r2SCAN+rVV10 predicts that a shorted capacitor of polar (Pca21) Hf0.5Zr0.5O2 (001) between Au(110) electrodes (8 cation planes thick, ordered alloy, fcc Au strained to fit the film, abrupt single-domain model, polarization counted from cubic fluorite, planes counted from the interface that the polarization points away from) (remark: not checked against measurements; the electrode is strained by up to 6.0%; an electrode reconstructed) has a density of states at the Fermi level in cation plane 1 of 0.011 per eV per cation, a density of states at the Fermi level in cation plane 2 of 0.00086 per eV per cation, a density of states at the Fermi level in cation plane 3 of 4e-05 per eV per cation, a density of states at the Fermi level in cation plane 4 of 4e-06 per eV per cation, a density of states at the Fermi level in cation plane 5 of 2.1e-05 per eV per cation and a density of states at the Fermi level in cation plane 6 of 0.00025 per eV per cation. r2SCAN+rVV10 gives a shorted Hf₀.₅Zr₀.₅O₂ FeCAP (Pca21 phase, (001) orientation) with TiC(110) on both sides (8 cation planes thick, ordered alloy, rock-salt TiC strained to fit the film, single domain, polarization counted from cubic fluorite, planes counted from the interface that the polarization points away from) (remark: not checked against measurements; an electrode reconstructed; an interface reacted) a density of states at the Fermi level in cation plane 1 of 0.026 per eV per cation, a density of states at the Fermi level in cation plane 2 of 0.0013 per eV per cation, a density of states at the Fermi level in cation plane 3 of 0.00010 per eV per cation, a density of states at the Fermi level in cation plane 4 of 1.3e-05 per eV per cation, a density of states at the Fermi level in cation plane 5 of 4.5e-05 per eV per cation and a density of states at the Fermi level in cation plane 6 of 0.00071 per eV per cation.